Cd3 Na1 O4 Rb1 (Cm, No. 8)
functional: DFT (r2SCAN)
hole mass (along b): 1.0 m_e
hole mass (at 10° from a): 12 m_e
hole mass (at 10° from the normal to the ab plane): 26 m_e

As1 Cu2 Fe1 O6 (P1, No. 1)
functional: r2SCAN+U
hole mass (at 17° from [1−11]): 2.6 m_e
hole mass (at 17° from [110]): 8.6 m_e
hole mass (at 7° from [1−1−1]): 28 m_e